crystal  space group  case  method  result
Rb<sub>4</sub>AuI<sub>2</sub>Cl  P2/m, no. 10  -  HSE06 hybrid DFT  calculated energy gap 4.06 eV
Ca<sub>2</sub>Rh<sub>3</sub>Zn  R-3m, no. 166  -  SG4  near-Fermi-level density of states (DOS, window half-width ≈ 0.4 eV) 0.881 states/eV per atom
TaWV<sub>2</sub>S<sub>8</sub>  Pmm2, no. 25  +2.4% biaxial strain in the (010) plane, other dimensions held  rVV10  near-Fermi-level density of states (DOS, window half-width ≈ 0.4 eV) 0.471 states/eV per atom; spin polarization near the Fermi level -15.08 %; largest single-site spin moment (m<sub>max</sub>) 1.131 μB; strain energy E<sub>s</sub> 14.97 meV atom⁻¹; avg. in-plane stress (+ = tension) 5.087 GPa
herzenbergite (SnS)  -  -0.75% uniaxial strain along [010]  r2SCAN meta-GGA  minimum optical phonon frequency ω<sub>min</sub> at the Γ point (imaginary modes negative) 38.02 cm⁻¹